DFT results

According to r2SCAN+rVV10, a surface W atom (bonded to O and 10 W, and to N of the adsorbate; 1.1 Å below the adsorbate-free surface's top heavy atom) beside the adsorbed product of the step NH3 → NH2* + H* (NH3 dissociates at a bond to H) on W(110)-(2×1)-O (θ = 1/2, 3-fold hollow sites) (coverage 0.88 × 10¹⁴ cm⁻²) (remark: the product may have lower forms) has a bond length W-O of 2.08 Å, a shortest bond length W-W of 2.64 Å, a longest bond length W-W of 3.22 Å and a bond length W-N (to the adsorbate) of 2.13 Å.